Calculated properties

alpha-dibismuth triselenide, Ir replacing Bi by r²SCAN+rVV10 -> nearest-neighbour Ir–Se distance, charge state +1 2.51 angstrom, displacement of Ir from the lattice site in charge state +1 0.31 angstrom, nearest-neighbour Ir–Se distance, charge state 0 2.53 angstrom, displacement of Ir from the lattice site in charge state 0 0.32 angstrom
one P atom on freestanding h-BN monolayer with a V_B defect having its 3 rim sites occupied by substitutional O, at the penetration transition state by HSE06-D3(BJ) on r²SCAN+rVV10 geometries (remark: bonds of the sheet break open) -> total spin magnetic moment 1 μ_B, calculated Γ-point band gap (71-atom sheet supercell) 2.33 eV
C-type yttrium sesquioxide, Zr replacing Y neighboring a vacancy on the Y sublattice, defect charge -2, sites: Y (6 × O at 2.28 Å) and Y (6 × O at 2.25–2.33 Å) by DFT (r2SCAN) -> Bader effective charge of an individual O atom at a distance of 3.8 Å from the defect center -1.45 e, Bader effective charge of an individual O atom at a distance of 4.1 Å from the defect center -1.42 e, Bader effective charge of an individual O atom at a distance of 4.2 Å from the defect center -1.42 e, q_Bader(Y) averaged over 2 atoms 4.6 Å from the defect center 2.19 e, Bader effective charge of an individual Y atom at a distance of 5.2 Å from the defect center 2.19 e
amorphous In-Zn-O with In:Zn = 1:5, O atom (neighbours Zn at 1.90 Å (which has 4 O), Zn at 1.90 Å (4 O), In at 2.09 Å (6 O)), undefected host, quenched structure no. 3, broadening width 1 eV, energies corrected to reproduce the experimental peak in ZnO by LAK with a full core hole on r²SCAN geometries (remark: not checked against measurements; a learned potential made the glass) -> O K-edge XANES peak height (absolute cross section, peak 1 of 3) 0.77 Mb, O K-edge absorption cross section at the 2nd of 3 peaks 0.82 Mb, σ_peak (O K-edge XAS, peak 3 of 3) 0.37 Mb